{"formula": "Mg4PdZn2", "case": "(0001) film, about 7 Å thick (on the ordered crystal's own axes)", "xc": "hybrid DFT (HSE06)", "remark": "doubtful", "work function φ [eV]": 3.39}
{"formula": "hexagonal Au₂Sb(112̄0)", "sg": "P6₃/mmc", "case": "6.2-Å-thick slab", "xc": "hybrid DFT (HSE06)", "work function φ [eV]": 4.64}
{"formula": "orthorhombic Au₂GaSn₂(110)", "sg": "Cmc2₁", "case": "8.1-Å-thick slab", "xc": "DFT (r2SCAN)", "work function φ [eV]": 4.29}
{"formula": "Nb2Ru", "case": "(001) film, about 10 Å thick, with Al for the outermost Nb", "xc": "hybrid DFT (HSE06)", "work function φ [eV]": 2.94}
{"formula": "CaPdIn2", "sg": "Cmcm", "case": "(001) surface, 7.7 Å film", "xc": "DFT (r2SCAN)", "work function φ [eV]": 3.91}
{"formula": "orthorhombic HfZr₂(001)", "sg": "Cmcm", "case": "12.7-Å-thick slab", "xc": "DFT (PBEsol)", "work function φ [eV]": 4.34}
{"formula": "CrSb3S8", "sg": "R-3m", "case": "sheet, 2 layers", "xc": "MS0", "work function φ [eV]": 5.45}
{"formula": "hexagonal CaZnIn(101̄0)", "sg": "P6̄2m", "case": "18.8-Å-thick slab", "xc": "r2SCAN+rVV10", "work function φ [eV]": 3.08}
{"formula": "tetragonal Ti₄AuIn₃(110)", "sg": "P4/mmm", "case": "6.2-Å-thick slab", "xc": "hybrid DFT (HSE06)", "work function φ [eV]": 4.20}
{"formula": "rhombohedral Pd₂NiSn₄(101̄1)", "sg": "R3̄m", "case": "10.8-Å-thick slab", "xc": "hybrid DFT (HSE06)", "work function φ [eV]": 4.40}
{"formula": "HfTiMnRh", "case": "(110)-oriented film, about 9 Å thick, with cobalt in place of the outermost manganese", "xc": "DFT (PBEsol)", "work function φ [eV]": 4.25}
{"formula": "tetragonal Hf₂In₅(100)", "sg": "P4/mbm", "case": "5.1-Å-thick slab", "xc": "TASK", "work function φ [eV]": 4.08}
{"formula": "tetragonal Nb₂Co(101)", "sg": "I4/mcm", "case": "7.7-Å-thick slab", "xc": "r2SCAN+rVV10", "work function φ [eV]": 4.20}
{"formula": "cubic VWMoRu(110)", "sg": "F4̄3m", "case": "8.7-Å-thick slab", "xc": "DFT (PBEsol)", "work function φ [eV]": 4.87}
{"formula": "monoclinic La₅P₄Sb(100)", "sg": "C2/m", "case": "18.6-Å-thick slab", "xc": "vdW-DF-cx", "work function φ [eV]": 2.57}
{"formula": "orthorhombic Na₂PdSe₂(100)", "sg": "Cmc2₁", "case": "5.5-Å-thick slab", "xc": "DFT (PBEsol)", "work function φ [eV]": 4.04}
{"formula": "cubic Au₄Al(001)", "sg": "P2₁3", "case": "3.5-Å-thick slab", "xc": "DFT (r2SCAN)", "remark": "doubtful", "work function φ [eV]": 4.87}
{"formula": "Sr₃PdSn₃Bi₂", "case": "(101̄0)-oriented film, ca. 14 Å thick, in the ordered crystal's own setting, outermost Sr sites occupied by Ca", "xc": "DFT (PBEsol)", "work function φ [eV]": 3.44}
{"formula": "hexagonal Ti₂Co₃Ge(101̄0)", "sg": "P6₃/mmc", "case": "12.5-Å-thick slab", "xc": "DFT-LDA", "work function φ [eV]": 4.15}
{"formula": "trigonal TiNiAl₂(112̄0)", "sg": "P3m1", "case": "9.8-Å-thick slab", "xc": "vdW-DF-cx", "work function φ [eV]": 3.75}
{"formula": "trigonal FeCo₃Pd₂(101̄0)", "sg": "P3̄m1", "case": "9.0-Å-thick slab", "xc": "hybrid DFT (HSE06)", "work function φ [eV]": 4.51}
{"formula": "L12 VRh₃(111)", "case": "6.5-Å-thick slab", "xc": "DFT-LDA", "work function φ [eV]": 5.23}
{"formula": "V4WRu", "sg": "P4/mmm", "case": "(110) surface, 8.4 Å film", "xc": "DFT (PBEsol)", "work function φ [eV]": 4.79}
{"formula": "orthorhombic MgRuGa(100)", "sg": "Amm2", "case": "10.5-Å-thick slab", "xc": "DFT (r2SCAN)", "work function φ [eV]": 4.26}
{"formula": "orthorhombic Ti₂NbSi₆(001)", "sg": "C222", "case": "19.7-Å-thick slab", "xc": "rev-vdW-DF2", "work function φ [eV]": 3.98}
{"formula": "FeGa2Al6", "sg": "P-62m", "case": "(10-10) surface, 12.1 Å film", "xc": "DFT (r2SCAN)", "work function φ [eV]": 4.24}
{"formula": "Zr3NbN3", "sg": "Cmcm", "case": "(001) surface, 11.5 Å film", "xc": "DFT (PBEsol)", "work function φ [eV]": 3.00}
{"formula": "Ca2Bi3", "sg": "C2/m", "case": "(010) surface, 9.0 Å film", "xc": "DFT-LDA", "work function φ [eV]": 2.52}
{"formula": "orthorhombic YB₂C(010)", "sg": "Pbam", "case": "3.4-Å-thick slab", "xc": "hybrid DFT (HSE06)", "remark": "doubtful", "work function φ [eV]": 2.65}
{"formula": "monoclinic Ta₆Ru₅Rh(100)", "sg": "C2/m", "case": "6.2-Å-thick slab", "xc": "DFT (r2SCAN)", "work function φ [eV]": 4.64}
{"formula": "orthorhombic HfTi₂C(100)", "sg": "Cmmm", "case": "11.4-Å-thick slab", "xc": "mBEEF", "work function φ [eV]": 4.00}
{"formula": "TiIn", "case": "(001)-oriented film, ~10 Å thick ({10-10} of the parent hexagonal lattice), outermost In replaced by Ga", "xc": "DFT (PBEsol)", "work function φ [eV]": 4.64}